formula & symmetry & system & functional & remark & result \\
\hline
CTi & Fm-3m & randomly placed Cl atoms on C sites, c = 2.9/100 per lattice site, or 6% relative to C sites only & DFT (PBEsol) & - & minimum Cl–Cl nearest-neighbor distance 2.90 Å; minimum interatomic distance r_min for Cl-C pairs 2.98 Å; minimum interatomic distance r_min for Cl-Ti pairs 2.24 Å; minimum C–C nearest-neighbor distance 2.98 Å; minimum interatomic distance r_min for C-Ti pairs 1.98 Å; minimum Ti–Ti nearest-neighbor distance 2.79 Å \\
NTi & Fm-3m & randomly placed Cl atoms on N sites, c = 2.9/100 per lattice site, or 6% relative to N sites only & DFT (PBEsol) & - & minimum Cl–Cl nearest-neighbor distance 2.76 Å; minimum interatomic distance r_min for Cl-N pairs 2.85 Å; minimum interatomic distance r_min for Cl-Ti pairs 2.25 Å; minimum N–N nearest-neighbor distance 2.85 Å; minimum interatomic distance r_min for N-Ti pairs 1.90 Å; minimum Ti–Ti nearest-neighbor distance 2.64 Å \\
AlIr & Pm-3m & randomly placed Cl atoms on Ir sites, c = 2.8/100 per lattice site, or 6% relative to Ir sites only & DFT (PBEsol) & many defects may have changed form on relaxing & minimum Cl–Cl nearest-neighbor distance 2.63 Å; minimum interatomic distance r_min for Cl-Ir pairs 2.41 Å; minimum interatomic distance r_min for Cl-Al pairs 2.28 Å; minimum Ir–Ir nearest-neighbor distance 2.88 Å; minimum interatomic distance r_min for Ir-Al pairs 2.45 Å; minimum Al–Al nearest-neighbor distance 2.74 Å \\